Simulation summary

Calculations on the point defect Srᵢ× in InPd₂Sr (R-3m) (32-atom simulation cell) with DFT (r2SCAN) yield a largest shift of a host atom of 1.373 Å.
Calculations on Sn₄Ga₃AlTe₄ (Pm) with rVV10 yield a density of 5.008 g/cm³, a mean distance to the nearest neighbour of 2.712 Å, a lattice constant a of 7.592 Å, a lattice constant b of 4.388 Å, a lattice constant c of 12.42 Å and a β of the conventional cell of 101.7 °.
With optB88-vdW, we obtain for the point defect Sb_{Se} (site 2 of 2) in NbSe₂ (Cm) (1 in every 24 substituted) (remark: doubtful: the cells may differ in a second way, such as a distortion that only some of them made, so their differences needn't come from the stated change) a density of states within about 0.4 eV of the Fermi level of 0.683 states/eV per atom.
Calculations on an atomically thin sheet of BaSeS (Cmcm) (number of layers: 1) with r²SCAN+D3(BJ) yield an electron affinity of 3.18 eV.